DFT results

According to RPBE ΔSCF on r²SCAN+rVV10 geometries, a surface Pt atom (bonded to 9 Pt, and to Ru of the adsorbate; 0.1 Å above the adsorbate-free surface's top heavy atom) beside the adsorbed product of the step RuO4 → RuO3* + O* on pristine Pt(111) (coverage 0.94 per nm²) (remark: its lab check passed, but had no case like this; the program warned about the relaxation's electronic state; the product may have lower forms) has a core-level Pt 4f7/2 binding energy (from the Fermi level, calibrated to one measured line) of 71.13 eV and a core-level Pt 4f7/2 binding-energy shift (relative to the substrate's own line) of 0.07 eV.